rMS-RPBEl predicts that the (010) surface plane of Ir₂CaB₂ (Fddd) (4.6 Å film) (remark: doubtful: it includes the strain energy of another functional's geometry) has a surface formation energy of 1.83 J m-2.
optPBE-vdW predicts that the (110) surface of Sc3PdO (Cmcm) (12.7 Å film) (remark: doubtful: it includes the strain energy of another functional's geometry) has a surface formation energy of 1.43 J m-2.
DFT-HSE06 gives the (101) surface of U2N2Te (I4/mmm) (3.7 Å film) (remark: doubtful: it includes the strain energy of another functional's geometry) a surface formation energy of 0.89 J m-2.
DFT-PBEsol predicts that the (0001) surface plane of Ni₃PtCo₂ (R-3m) (6.2 Å film) has a surface formation energy of 1.90 J m-2.